Ti substituting for Cu at the (101)[010] symmetric tilt grain boundary in θ-CuAl2, 1.08 solute atoms per nm² by PBEsol (remark: not checked against measurements; a lower structure of the clean boundary exists) => segregation energy from the same sort of site in bulk CuAl2 (negative if bound) at the most stable site -0.06 eV